Simulation summary

MnZnAg$_2$O$_4$ (#10) by r²SCAN+U shifted to the HSE06 gap -> long-wavelength refractive index 2.61, electronic part of the relative permittivity (ε$_{el}$) 6.80, index of refraction n for 589 nm light 2.99, birefringence Δn at long wavelengths 0.098, optical birefringence at 589 nm 0.177, absorption threshold for vertical transitions at α = 1 μm⁻¹ 2.16 eV
Al$_7$RhLa$_2$ (#115) by r2SCAN -> lightness in the CIE L*a*b* color space 82, CIELAB a* -2, color parameter b* 7, C* (CIELAB color) 8
C$_{48}$H$_{20}$Cl$_4$ (#2) by r²SCAN+rVV10 -> E$_f$ 0.03 eV per atom
PtMg$_3$N (#221) by r2SCAN -> lightness in the CIE L*a*b* color space 77, CIELAB a* -11, color parameter b* -7, C* (CIELAB color) 13
AlNiAgF$_6$ (#163) by r²SCAN+U -> local magnetic moment on Ni 1.75 Bohr magnetons, local magnetic moment on F 0.03 Bohr magnetons
CaMnOS (Cmc21) by r2SCAN -> stiffness matrix element C$_{11}$ 126 GPa, stiffness matrix element C$_{12}$ 61.8 GPa, stiffness matrix element C$_{13}$ 36.2 GPa, stiffness matrix element C$_{22}$ 118 GPa, stiffness matrix element C$_{23}$ 45.5 GPa, stiffness matrix element C$_{33}$ 128 GPa
C$_{36}$H$_{26}$Cl$_2$N$_2$O$_8$ (#2) by r²SCAN+rVV10 -> V$_{zz}$ at the N nucleus 2.41 ×10²¹ V/m², asymmetry parameter of the electric field gradient at N 0.48, modulus of the nitrogen nuclear quadrupole coupling e²Qq/h 1.19 MHz, highest NQR transition frequency for N 1.04 MHz, V$_{zz}$ at the Cl nucleus 34.2 ×10²¹ V/m², asymmetry parameter of the electric field gradient at Cl 0.15
NiSbP (#198) by r2SCAN -> 3d orbital population per Ni atom (occupied states) 8.8, occupied Ni 3d band centre relative to E$_F$ -2.63 eV, 5s orbital population per Sb atom (occupied states) 1.7, occupied Sb 5s band centre relative to E$_F$ -9.31 eV, 5p orbital population per Sb atom (occupied states) 3.1, occupied Sb 5p band centre relative to E$_F$ -3.74 eV